Computed values

LaPt3B in P4mm by PET-OMAD-S (machine-learned potential) → lowest zone-centre optic mode frequency (negative when imaginary) 73.96 cm⁻¹